DFT results

Calculations on GaMnY (space group No. 129) with DFT-PBEsol yield a C13 of 68.93 GPa, a C33 of 114.2 GPa, a C44 of 30.09 GPa, a largest single-site spin moment (m_max) of 2.413 Bohr magnetons, a Voigt-Reuss-Hill Poisson ratio ν_VRH of 0.313 and a polycrystalline longitudinal sound velocity of 4.638 km s⁻¹.